crystal & case & method & remark & C_Q(¹⁷O) [MHz] \\
\hline
non-crystalline InGaZnO4 formed by cooling at 270 kelvin per picosecond & O atom (bonded to 2 In, 1 Ga and 1 Zn at 1.94 to 2.36 Å), quenched sample no. 5, free of defects & LAK on r2SCAN geometries & such values missed their lab check; a learned potential made the glass & 1.53 \\